Computed values

PBEsol predicts that the Rh contact on Ge(110) with 1 monolayers of ZnS in between has a work of separation of 1.60 J/m² and a pinning slope S of 0.19.